Formula	Symmetry	Case	Method	Result
NbZrN	No. 129	constrained to the NbMoN lattice	vdW-DF3-opt2	density of states within about 0.2 eV of the Fermi level 0.572 states/eV per atom
TiPt$_2$Se$_3$Te$_3$	No. 156	constrained to the HfPt$_2$Se$_3$Te$_3$ lattice	rev-vdW-DF2	density of states within about 0.2 eV of the Fermi level 0.325 states/eV per atom
HfNbSi	Ima2	-	r2SCAN	density of states within about 0.2 eV of the Fermi level 0.548 states/eV per atom
RuPt2Ag	P4/mmm	-	WC	density of states within about 0.2 eV of the Fermi level 1.042 states/eV per atom; mean Fermi velocity 3.545 10⁵ m/s